| formula | space group | case | theory | remark | result |
|---|---|---|---|---|---|
| amorphous 1:3:2 indium-gallium-zinc oxide | - | hydroxyl's O at interstitial H (charge +1) | r2SCAN with half a core hole | such values missed their lab check; a learned potential made the glass; some sites include a lasting rearrangement of the glass | mean O K-edge XAS centroid shift for the 3 sites bonded to 1 In and 1 Zn, relative to the same atom in the defect-free structure 1.13 eV; mean O K-edge XAS centroid shift for the 5 sites bonded to 1 In and 2 Zn, relative to the same atom in the defect-free structure 1.34 eV |
| the gas-phase dissociative electron attachment e⁻ + AsH(OiPr)2 → As(OiPr)2 + H⁻ | - | - | CCSD(T)//ωB97X-D3(BJ) | not checked against measurements | reaction threshold energy from thermochemistry at 0 K 2.21 eV |
| elementary step SiHCl3(ads) → SiCl3(ads) + H(ads) on CsCl-structured RuSi(110) terminated by both Ru and Si, at PF3 precoverage of 3.1 nm⁻² | - | A = 0.97 nm² | harmonic transition-state theory on optB88-vdW//rev-vdW-DF2 | the same calculation in rev-vdW-DF2 missed its lab check on clean surfaces' barriers; may be too fast, as any rise to the separated fragments isn't counted | log10 of the forward rate coefficient in s⁻¹ at 200 °C 7.2; log10 of the forward rate coefficient in s⁻¹ at 300 °C 7.9; log10 of the forward rate coefficient in s⁻¹ at 400 °C 8.4; log10(reaction probability per collision from the gas) at 300 °C, site blocking by the layer ignored -3.0 |
| β-Ga2O3 | C2/m | N(O)–Ge(Ga) pair, most favourable atomic arrangement for each defect charge | DD-r2SCAN | not checked against measurements | lowest eigenvalue of the elastic dipole tensor in charge state 0 (positive for lattice expansion) -0.2 eV; second-largest principal component of the elastic dipole tensor for charge state 0 (positive if the defect expands the lattice) 0.3 eV; largest principal value of the elastic dipole tensor in charge state 0 (positive for lattice expansion) 2.7 eV |
| a shorted capacitor of wurtzite AlN (0001) between Ti-ended TiN(111) electrodes | - | 8 cation planes thick, rock-salt TiN strained to fit the film, abrupt single-domain model, with 1 N added for each outermost cation at its top interface, polarized away from the top interface, planes counted from the interface that the polarization points away from | r2SCAN+rVV10 | not checked against measurements; an electrode reconstructed | plane-resolved DOS at E = EF in cation plane no. 7 0.00043 per eV per cation; plane-resolved DOS at E = EF in cation plane no. 8 0.00055 per eV per cation |
| amorphous SiO2 with 4.1 OH per nm² | - | etch step (*O)Si(OH)3 + H2O(g) + H2O(g) → *OH + H2O(g) + Si(OH)4(g) (H2O breaking the last Si-O back bond, with a second H2O as the proton's relay; once the site has reacted with 1 H2O), at a site where one Si atom starts bonded to O at 1.61, O at 1.62, O at 1.63, O at 1.64 Å, 1.45 nm² cell | RPBE//r2SCAN+rVV10 | r2SCAN+rVV10 missed its lab check on barriers; a higher saddle may lie on the way; one patch of a glass that a learned potential made; one site of one small amorphous model; the surface is metastable, as it has a lower form | energy barrier from the adsorbed state 2.13 eV; TS energy relative to separated reactants 1.76 eV; transition-state energy relative to the adsorbed products 1.98 eV; overall activation energy with desorption included, taken as the largest climb from any state to a later one 2.13 eV |
| m-ZrO2 | - | O(i)–Nb(Zr) pair, charge 0, spin 1/2, about C1 symmetry, nucleus: Zr with 8 O at 2.07 to 2.36 Å, 2.12 Å from the atom with the most spin | HSE06 | this charge is never the stable one | quadrupolar coupling constant of ⁹¹Zr 26.2 MHz; ηQ 0.10; spin density integrated over the atom's Voronoi cell -0.018 electrons; s-orbital spin population in the atom's PAW sphere -0.003 electrons; net p-electron spin within the atom's projector augmented-wave sphere -0.001 electrons; d-projected spin magnetization within the atom's PAW sphere -0.014 electrons |
| Ir(100) + 13.6 N/nm² (adsorbed on the bare surface) | - | cell area 1.18 nm² | r2SCAN+rVV10 | a rebuilt layer, which a real surface needn't reach; from a provisional projection | ICOHP(N-Ir), mean for added N bonded to 3 Ir -5.01 eV; ICOBI-derived mean bond order of N–Ir bonds formed by added N having 3 Ir in the first coordination shell 0.69 |
| H-terminated Si(100)-(2×1) (one H per dimer atom) | - | etch step F2(g) → F (on the site's neighbour Si) + F (on the site's neighbour Si), with the surface's Si-Si and Si-Si parted (the first reaction of F2 near the C-Si back bond of (*Si)2(*SiH)CH; C in place of the reacting Si atom), in-plane cell area of 1.18 nm² | r2SCAN+rVV10 | its k-points omit Γ, so the gap may be too wide | E_HOMO (slab, before reaction, vs. vacuum) -5.20 eV; E_LUMO (slab, before reaction, vs. vacuum) -3.55 eV |
| the aqueous cleavage of the Si-O bond of Si(OSiH3)2(CH3)-OSiH3 (a cluster model of a low-k organosilicate) by water (helped by acetic acid) | - | 3 further explicit waters, etchant at 1 mol/L, associative path | LC-ωPBE-D3(BJ)/SMD//B3LYP-D4 | this method missed its lab check; the change with temperature is unreliable | log10 of the Eyring rate constant per bond (s⁻¹) at 80 °C and 1 M etchant -2.4 |
| Pt2Al3 | P-3m1 | substrate-free layer, 1.48 nm thick, parallel to the (01-12) plane, 21-layer slab at 300 K, current in the [2-1-10] direction | r2SCAN | not checked against measurements | ballistic conductance per unit width G/W 9.67 G₀/nm; Sharvin conductance per unit area 0.506 ×10¹⁵ S/m²; ballistic conductance per unit area relative to bulk 1.05; ratio of electrical conductivity to that of the bulk for a common constant relaxation time 0.742 |
| reaction Co(EtCp)2* → Co(EtCp)* + (EtCp)* on Si-terminated CoSi2(111) precovered with 2.7 N(CH3)2 per nm² | - | A = 1.49 nm² | harmonic transition-state theory on RPBE//rev-vdW-DF2 | may be too fast, as any rise to the separated fragments isn't counted | log10(reaction probability per collision from the gas) at 300 °C, site blocking by the layer ignored -38.3 |
| 4H-SiC | - | vanadium replacing silicon adjacent to arsenic replacing silicon, 4H polytype, charge 0, spin 1, on the hexagonal site of Si and the quasi-cubic site of Si, about Cs symmetry, nucleus: Si with 4 C at 1.84 to 1.90 Å, 3.09 Å from the atom with the most spin, mean of 2 alike | HSE06 | the isotropic part lacks core polarization | ²⁹Si isotropic hyperfine coupling constant -14.4 MHz; anisotropic ²⁹Si hyperfine constant b (A∥ = a + 2b) -0.84 MHz |
| wurtzite AlN | - | Y(Al)–Hf(Al) pair, charge -1, spin 1, about Cs symmetry, nucleus: N with 2 Al at 1.80 Å, 1 Hf at 2.12 Å and 1 Y at 2.20 Å, 2.12 Å from the atom with the most spin | r2SCAN on HSE06 geometries | in a test radical the isotropic part was over 25% off the all-electron value | ¹⁴N Fermi contact hyperfine constant 1.86 MHz; nitrogen-14 anisotropic hyperfine parameter (A∥ − a)/2 -1.01 MHz |
| bare Ru(0001) surface | - | band of the antisymmetric N-C stretch of CH3 bonded to N (mixed with the rock of CH3 bonded to N; one mode per cell) at the reacting site before the step NMe2* → MeN=CH2* + H* (earlier: NMe2 is adsorbed alone), simulation cell of 1.0 nm² | rev-vdW-DF2 | such values missed their lab check in r2SCAN+rVV10 | ω_harm 1105 cm⁻¹ |
| LiF (100) surface | - | ligand transfer F* + Zn(acac)2 → acac* + ZnF(acac), which hands acac to a top Li atom (originally bonded to 5 F), cell area 1.18 nm² | r2SCAN+rVV10 | the ligand ends on another atom | zero-point contribution to the reaction energy with reactants and products both at infinite separation -0.02 eV |